crystal	space group	case	theory	remark	result
hexagonal Co	P6$_{3}$/mmc, hexagonal	isolated 0.49 nm thick (11-20) slab, 4 ML thick	PBEsol	-	DOS at E$_{F}$ 1.23 states/(eV atom)
trigonal Ni$_{2}$Al$_{3}$	P-3m1, trigonal	randomly located aluminum vacancy defects (V_Al), c = 12.0/100 per lattice site, or 20% relative to Al sites only	r2SCAN on PBEsol geometries	the lattice partly rebuilt itself on relaxing; a cell changed shape, which a film might not allow	DOS at E$_{F}$ 0.40 states/(eV atom)
Ir$_{80}$B$_{20}$ in amorphous form	-	melt-quench model	PBEsol	a learned potential made the glass	DOS at E$_{F}$ 0.88 states/(eV atom)
cubic Al	Fm-3m, cubic	isolated 1.79 nm thick (100) slab, 9 ML thick	PBEsol on rescaled r2SCAN geometries	-	DOS at E$_{F}$ 0.419 states/(eV atom)
orthorhombic NiSi	Pnma, orthorhombic	Ge randomly substituted for Si, c = 6.2/100 per lattice site, or 12% relative to Si sites only	r2SCAN on PBEsol geometries	-	DOS at E$_{F}$ 0.26 states/(eV atom)
Cu$_{80}$N$_{20}$ in amorphous form	-	melt-quench model	PBEsol	some light atoms bonded to each other; partly a metal with trapped N2 molecules; its elements have begun to separate, so it may depend on the cell's size; not fully relaxed; a learned potential made the glass	DOS at E$_{F}$ 0.27 states/(eV atom)
cubic IrAl	Pm-3m, cubic	Ir randomly substituted for Al, c = 11.8/100 per lattice site, or 24% relative to Al sites only	PBEsol	a cell changed shape, which a film might not allow	DOS at E$_{F}$ 0.47 states/(eV atom)
cubic Mo$_{3}$Si	Pm-3n, cubic	disorder due to antisite defects, chemical long-range order 0.75 on a scale from 0 for random to 1 for ordered	LDA on PBEsol geometries	-	DOS at E$_{F}$ 0.59 states/(eV atom); excess energy per atom over the defect-free crystal 0.151 eV/atom
HfSi in amorphous form	-	melt-quench model	r2SCAN on PBEsol geometries	a learned potential made the glass	DOS at E$_{F}$ 0.46 states/(eV atom); energy above the Pnma crystal 0.356 eV/atom
RuAl	Pm-3m	free-standing 0.57 nm diameter [110] nanowire, 8 atoms per repeat, as Al4Ru4	PBEsol + non-self-consistent spin-orbit coupling on rescaled r2SCAN geometries	functionals differ widely on its moments; its moments gain little, and may vanish with more k-points; run without spin, though it may be magnetic	DOS at E$_{F}$ 1.21 states/(eV atom)
monoclinic Al$_{8}$Mo$_{3}$	C2/m, monoclinic	disorder due to antisite defects, chemical long-range order 0.01 on a scale from 0 for random to 1 for ordered	PBEsol	a cell changed shape, which a film might not allow	DOS at E$_{F}$ 0.53 states/(eV atom); excess energy per atom over the defect-free crystal 0.239 eV/atom
Ir	Fm-3m	free-standing 0.19 nm thick (100) film, 1 atomic layer	RPBE on rescaled r2SCAN geometries	the relaxation wasn't fully converged; functionals differ widely on its moments	DOS at E$_{F}$ 2.11 states/(eV atom)